First-principles data

Formula  Symmetry  System  Theory  Remark  Result
Co3Ge2Se2  R-3m  -  MACE-MPA-0 (machine-learned potential)  -  elastic stiffness constant C44 67.51 GPa; Hill-averaged Poisson ratio 0.294; vL (polycrystal) 4.757 km s⁻¹; shear sound speed (polycrystalline) 2.571 km s⁻¹; Debye temperature (elastic) 346.0 K
HgGaSbS  R3m  -  SevenNet-l3i5 (machine-learned potential)  -  min. optical phonon freq. at Γ (imag. as negative) 32.16 cm⁻¹
HfScCu2Si2  P21/m  +2.4% biaxial strain in the (100) plane, other dimensions held  SG4  -  density of states within about 0.4 eV of the Fermi energy 0.453 states/eV per atom
CaPdInGe  R3m  -  revTPSS  -  density of states within about 0.2 eV of the Fermi energy 0.426 states/eV per atom; average band velocity magnitude at EF 6.374 10⁵ m/s
FeCo4Mn  P6/mmm  -  rVV10  -  mean atomic volume 11.7 A^3/atom
Y2N3  P-3m1  -  OFR2  -  density of states within about 0.2 eV of the Fermi energy 1.250 states/eV per atom
TiCo7  Fm-3m  -  LDA  -  magnetization M 0.98 μB per atom
GdBi2O4Cl  P4/mmm  -  r2SCAN  without LO-TO splitting  highest phonon wavenumber at q = 0 (without LO–TO splitting) 539 cm⁻¹